DFT results

AgHS (space group Ama2) by r2SCAN meta-GGA => volume 17.8 Å³ per atom
U₂SbN₂ (space group I4/mmm), (100) slab, 5.7 Å thin film by r2SCAN meta-GGA => net moment 0.77 μB per atom